Q: What does r2SCAN+rVV10//rev-vdW-DF2 give for the reaction Cu(P(CH3)3)(acac)(g) + 3/2 [AlCl3]2(g) + 7/2 H2(g) → CuAl2(s) + Al(acac)Cl2(g) + P(CH3)3(g) + 7 HCl(g) (acac: acetylacetonate) (remark: this method missed its lab check, putting depositions too far uphill)?
A: The electronic reaction energy is 6.22 eV, the reaction free energy with each gas at 1 bar (200 °C) is 4.10 eV, the reaction free energy with each gas at 1 bar (300 °C) is 3.68 eV and the reaction free energy with each gas at 1 bar (400 °C) is 3.26 eV.

Q: What does r2SCAN+rVV10 give for substitutional defect Os_W in an unsupported 2H-WSe<sub>2</sub> sheet one monolayer thick (remark: not checked against measurements)?
A: The formation energy when neutral (from hcp Os and bcc W) is 2.65 eV.

Task: estimate the collision-limit rate theory on CCSD(T)//ωB97X-D3(BJ) result for the gas-phase protolysis Cu(Me-amd) + CH3OH → Cu(CH3O) + HMe-amd (HMe-amd: N,N'-dimethylacetamidine, Me-amd: N,N'-dimethylacetamidinate) (remark: the same calculation in ωB97M-V missed its lab check on rates; no saddle was found, and the real rate may be far lower; the pair may be trapped as a complex).
Answer: log10 of an upper bound on the rate constant in cm³ molecule⁻¹ s⁻¹ (100 °C, high-pressure limit) -18.0, log10 of an upper bound on the rate constant in cm³ molecule⁻¹ s⁻¹ (200 °C, high-pressure limit) -16.0, log10 of an upper bound on the rate constant in cm³ molecule⁻¹ s⁻¹ (300 °C, high-pressure limit) -14.6 and log10 of an upper bound on the rate constant in cm³ molecule⁻¹ s⁻¹ (400 °C, high-pressure limit) -13.7

Task: estimate the transition-state theory on HSE06-D3(BJ)//r2SCAN+rVV10 result for the reaction RuCpEt(CO)2 → RuC9H10O2* (in which the surface's Si-N bond parts; RuCpEt(CO)2 = dicarbonyl(cyclopentadienyl)(ethyl)ruthenium) on amorphous Si<sub>3</sub>N<sub>4</sub> film surface with NH<sub>2</sub> and NH site densities of 4.3 and 4.3 nm⁻², respectively (1.16 nm² cell, gas at 10 Pa) (remark: r2SCAN+rVV10 missed its lab check on sticking probabilities; its edge-sharing tetrahedra may be unusually reactive; one patch of a glass that a learned potential made; the product can fall back, so it assumes a further step that takes 1 s; the slab has a lower form).
Answer: log10 of the net rate per site in s⁻¹, ignoring competing reactions (150 °C) -6.7, log10 of the net rate per site in s⁻¹, ignoring competing reactions (250 °C) -6.9, log10 of the net rate per site in s⁻¹, ignoring competing reactions (350 °C) -8.2 and log10 of the net rate per site in s⁻¹, ignoring competing reactions (450 °C) -9.2

Q: What does r2SCAN ΔSCF on r2SCAN+rVV10 geometries give for an Al atom (bonded to O and 2 C, and to O of the surface) of intact adsorbed AlMe2(OiPr) on amorphous HfO<sub>2</sub> with 6.7 OH groups/nm² (coverage 0.84 per nm²) (remark: its lab check passed, but had no case like this; one small patch, and a learned potential made the glass; its calibration, in a metal, may not carry over)?
A: The core-level Al 2p3/2 binding energy (from the vacuum level of the adsorbate-free surface, calibrated to one measured line) is 77.43 eV.

Task: estimate the r2SCAN result for a Ga atom (with a share of the trapped electrons; neighbours O at 1.94, 1.95, 1.97 and 2.19 Å; nearest metal In at 2.81 Å; 1.69 Å from the defect) at an O vacancy holding one H (charge -1; as H on metal; the missing O was bonded to 3 In and 1 Zn; nearest metals Ga at 1.7 Å, In at 1.7 Å, In at 2.5 Å, In at 2.9 Å and Zn at 3.2 Å) in amorphous oxide with a metal composition of In:Ga:Zn = 4:1:1 (remark: a learned potential made the glass; metals trap two of the electrons, and in HSE06 such forms are almost never as stable as charge +1).
Answer: gain of s electrons in the atom's sphere (relative to the same atom without the defect) 0.08

Q: What does PBEsol ΔSCF on r2SCAN+rVV10 geometries give for a surface Si atom (bonded to 3 O, and to Br of the adsorbate; 1.1 Å below the adsorbate-free surface's top heavy atom) beside reacted HfBr4 (split into Br3Hf (on O and Si) and Br (on Si)) on dried a-SiO<sub>2</sub> with strained, exposed Si atoms and 1.4 free OH groups per nm² (coverage 0.69 per nm²) (remark: its lab check passed, but had no case like this; one small patch, and a learned potential made the glass; the surface is metastable, as it has a lower form; other products may be lower)?
A: The core-level Si 2p3/2 binding energy (from the vacuum level of the adsorbate-free surface, calibrated to one measured line) is 108.24 eV and the core-level Si 2p3/2 binding-energy shift (relative to the substrate's own line) is -0.33 eV.

Task: estimate the r2SCAN-D4//ωB97X-D3(BJ) result for the gas-phase dissociative electron attachment e⁻ + W(OMe)3 → W(OMe)2 + OCH3⁻ (remark: not checked against measurements; a ground state's spin is unsure).
Answer: thermochemical threshold energy at 0 K 2.43 eV

Task: estimate the ωB97M-V/SMD//B3LYP-D4 result for the aqueous cleavage of the Si-O bond of SiF3-OAs(OH)2 (a cluster model of arsenic-doped oxide) by water (helped by H3PO4) (3 further explicit waters, etchant at 1 mol/L, associative path) (remark: this method missed its lab check).
Answer: gas-phase electronic part of the Gibbs energy barrier at 25 °C -5.4 kJ/mol, continuum solvation part of the Gibbs energy barrier at 25 °C -18.0 kJ/mol, zero-point part of the Gibbs energy barrier at 25 °C -0.3 kJ/mol, thermal enthalpy part of the Gibbs energy barrier at 25 °C -5.6 kJ/mol and entropic (-TΔS) part of the Gibbs energy barrier at 25 °C 69.3 kJ/mol

Task: estimate the transition-state theory with Eckart tunneling on PW6B95-D3(BJ)//ωB97X-D3(BJ) result for the gas-phase ligand exchange Pt(CH3)2(cod) + SiH2Cl2 → Pt(CH3)(cod)Cl + SiH2ClCH3 (cod: 1,5-cyclooctadiene) (remark: not checked against measurements; part of the path wasn't followed, so the barrier may be higher).
Answer: log10 of the rate constant in cm³ molecule⁻¹ s⁻¹ (100 °C, high-pressure limit) -31.1, log10 of the rate constant in cm³ molecule⁻¹ s⁻¹ (200 °C, high-pressure limit) -28.0, log10 of the rate constant in cm³ molecule⁻¹ s⁻¹ (300 °C, high-pressure limit) -25.9 and log10 of the rate constant in cm³ molecule⁻¹ s⁻¹ (400 °C, high-pressure limit) -24.4

Q: What does r2SCAN on HSE06 geometries give for the Va<sub>Si</sub>-B<sub>Si</sub> complex in zinc-blende Si<sub>0.5</sub>Ge<sub>0.5</sub> (an ordered alloy, charge -1, spin 1, about Cs symmetry, nucleus: Si with 4 Ge at 2.40 to 2.42 Å, 2.42 Å from the atom with the most spin, mean of 2 alike)?
A: The net spin on the atom (in its Voronoi cell) is 0.056 electrons.

Q: What does PBEsol give for Sn_3 on clean Ti-terminated TiN(111) (lowest form found, unreacted with the surface) (remark: the same calculation in r2SCAN+rVV10 missed its lab check; a much lower form may have been missed; the program warned about an electronic state; the slab's magnetism may be an artefact)?
A: The energy to detach one atom as an isolated adatom is 0.27 eV and the binding energy per atom against free atoms (positive if bound) is 4.83 eV.